Calculated properties

Compound; Symmetry; System; Functional; Mean atomic volume [Å³ per atom]
B2NP; Cm, monoclinic; +1.5% biaxial strain parallel to (001); GFN1-xTB (tight binding); 9
RhIrO4; Cmmm, orthorhombic; at 4 GPa; DFT (r2SCAN); 10
BaSrMn2O6; P-6m2; spins ferromagnetic; DFT-PBE; 14
ordered Ga0.5In0.5As0.25Sb0.75; Pm, monoclinic; -; DFT-PBEsol; 30
Mo4SSe4Te3; P3m1; +2% biaxial strain in the (0001) plane; PET-OMat-S+D3(BJ) (machine-learned potential); 22
AuAg; P-6m2, hexagonal; -; DFT-PBE; 18
PbSnO2Te; I4mm; -; DFT-PBEsol; 19
TiMoRu2; P4/mmm; -; DFT-PBEsol; 14
TaNbCN; P63mc; -0.8% biaxial strain in the (0001) plane; PET-OMat-S (machine-learned potential); 11
In2AlAs3; P3m1, trigonal; -; DFT-PBEsol; 26
NbMo3S8; Imm2, orthorhombic; -0.5% biaxial strain parallel to (001); PBE+D3(BJ); 17
potassium hexafluoroantimonate; P4_2/mcm, tetragonal; -; PBEsol+D3(BJ); 16